Simulation summary

r2SCAN meta-GGA predicts that Au3Mn4Y in P4/nmm, #129 has a calculated band gap of 0.00 eV.
HSE06 hybrid DFT predicts that SrNaSb in P4/nmm, #129 has a calculated band gap of 1.56 eV.
HSE06 hybrid DFT gives Ga4SnTeSe4 in R3m a calculated band gap of 0.81 eV.
HSE06 hybrid DFT gives Sn2Hf5Se12 in C2/m, #12 a calculated band gap of 1.17 eV.
GW (G0W0 from r2SCAN) predicts that AlLiS2 in Pna21, #33 (start: r²SCAN) has a calculated band gap of 6.31 eV.
HSE06 hybrid DFT predicts that K2S2O7 in C2, #5 has a calculated band gap of 7.06 eV.
GGA-PBE predicts that AlRb2F5 in P4/mmm, #123 has a calculated band gap of 6.07 eV.
r2SCAN+rVV10 gives Cs4I3Cl in P4/mmm, #123 a calculated band gap of 4.37 eV.